1. amorphous-phase InGaZnO4, O atom (bonded to 4 In; 2.67 Å from the defect) at an O vacancy with one H 2.7 Å away (charge -1; as H on metal; the missing O was bonded to 1 In and 2 Zn; the metals nearest to the vacant site are Zn at 1.2 Å, Zn at 1.8 Å, In at 2.3 Å, Ga at 2.9 Å and Ga at 2.9 Å): HSE06 on r2SCAN geometries (remark: such values missed their lab check; a learned potential made the glass; metals trap two of the electrons, and in HSE06 such forms are almost never as stable as charge +1; the sign means little, as η is near 1) quadrupole coupling C_Q of ¹⁷O -2.72 MHz
2. the reaction CH3C* → CH3* + C* on Al-terminated D023-ZrAl3(110): optB88-vdW//rev-vdW-DF2 (remark: the same calculation in rev-vdW-DF2 missed its lab check) activation barrier from the adsorbed reactant 1.33 eV
3. AlF_ads on rhodium (100): RPBE//rev-vdW-DF2 (remark: the same calculation in rev-vdW-DF2 missed its lab check) adsorption energy (negative if bound) -3.21 eV, formation energy (against Al(s), HF(g) and H2(g)) -3.15 eV
4. H_i in the interfacial region of HfO2 on Ge(001), d = 7.0 Å into Ge from interface 1, upper HfO2/Ge(001) face, 2-fold Ge coordination for q = +1, 1-fold for q = -1: r2SCAN meta-GGA (remark: one site in one model; one charge is only metastable; the same calculation in HSE06 missed its lab check) transition level above valence band of Ge (+1/0) 0.27 eV
5. the gas-phase protolysis SiF4 + CH3C(O)OH → SiF3OC(CH3)(O) + HF: transition-state theory with Eckart tunneling on CCSD(T)//ωB97X-D3(BJ) (remark: the same calculation in ωB97M-V missed its lab check on rates; part of the path wasn't followed, so the barrier may be higher) log10 of the rate constant in cm³ molecule⁻¹ s⁻¹ (100 °C, high-pressure limit) -21.3, log10 of the rate constant in cm³ molecule⁻¹ s⁻¹ (200 °C, high-pressure limit) -19.8, log10 of the rate constant in cm³ molecule⁻¹ s⁻¹ (300 °C, high-pressure limit) -18.8, log10 of the rate constant in cm³ molecule⁻¹ s⁻¹ (400 °C, high-pressure limit) -18.1
6. aqueous cleavage of the Si-H bond of Si(CH3)3-H (a cluster model of hydrogen-rich SiC or SiCO) by F⁻, 3 added explicit waters, c(etchant) = 1 mol/L, along the associative path: DLPNO-CCSD(T)/CBS//B3LYP-D4 plus ωB97M-V/SMD solvation (remark: this method missed its lab check) Gibbs energy of the reactant complex relative to the separated reactants (25 °C) 28.6 kJ/mol, Gibbs energy of the first transition state relative to the separated reactants (Si-F forms, 25 °C) 107.1 kJ/mol, Gibbs energy of the first intermediate relative to the separated reactants (adduct, 25 °C) 101.5 kJ/mol, Gibbs energy of the second transition state relative to the separated reactants (Si-H breaks, 25 °C) 114.7 kJ/mol, Gibbs energy of the second intermediate relative to the separated reactants (with the bond broken and a new group on the center, 25 °C) 86.9 kJ/mol, Gibbs energy of the third transition state relative to the separated reactants (H transfer, 25 °C) 103.5 kJ/mol
7. As vacancy with added N near the Al2O3/Ga-terminated GaAs(001) interface, interface 1 (cation-terminated upper (001) face of GaAs under Al2O3), 1.7 Å into GaAs: TASK (remark: one site in one model; the same calculation in HSE06 missed its lab check) transition level above valence band of GaAs (0/-1) 1.06 eV
8. a 4-atom Mg cluster on monolayer h-BN, unreacted with the surface: DFT (PBEsol) (remark: the same calculation in r2SCAN+rVV10 missed its lab check; a larger cell may hold a lower, longer shape) energy of the heaped or upright form less the flat-lying form -0.67 eV
9. N2O* → N2* + O* on Mo(110) precovered with 4.5 N(CH3)2/nm², 1.12 nm² surface supercell: rev-vdW-DF2 (remark: this method missed its lab check on clean surfaces' barriers; the barrier may be far too high, as the path may not begin at the reactant's lowest pose; the barrier may be far too high, as the top wasn't joined to the reactant; no saddle, as the path falls straight to the products) energy of the proposed path's top above the separately adsorbed products 3.68 eV
10. a regular As-As bond with added H and F near the interface of Al2O3 on As-terminated In0.5Ga0.5As(001), 1.2 Å into the In0.5Ga0.5As from interface 1, the upper As-terminated (001) face of In0.5Ga0.5As against Al2O3: TASK (remark: one site in one model; one charge is only metastable; the defect moves or rebonds away from this site; includes a wider rearrangement of the stack; the same calculation in HSE06 missed its lab check) transition level above valence band of In0.5Ga0.5As (+2/+1) -0.79 eV
11. amorphous InGaZnO_x (In/Ga/Zn molar ratio 5/1/6), O atom (bonded to 1 In and 3 Zn; 3.09 Å from the defect) at two interstitial H from a split H2 (charge 0; as one H on metal and a hydroxyl; the metals nearest to either H are Zn at 1.7 Å, Zn at 1.8 Å, In at 2.7 Å, Zn at 2.7 Å and Zn at 2.7 Å): LAK on r2SCAN geometries (remark: such values missed their lab check; a learned potential made the glass; the sign means little, as η is near 1) quadrupole coupling C_Q of ¹⁷O 2.58 MHz
12. rutile SnO2 (P42/mnm), Ru on Sn's site, net spin 3 μB at charge +1 and 2 μB at charge 0: HSE06 hybrid DFT (remark: such values missed their lab check) relaxation energy (charge +1, from the geometry of charge 0) 0.68 eV, Huang Rhys factor (charge +1, from the geometry of charge 0) 13, effective phonon energy (charge +1, along the +1/0 configuration coordinate) 40 meV, relaxation energy (charge 0, from the geometry of charge +1) 0.69 eV, Huang Rhys factor (charge 0, from the geometry of charge +1) 14, effective phonon energy (charge 0, along the +1/0 configuration coordinate) 41 meV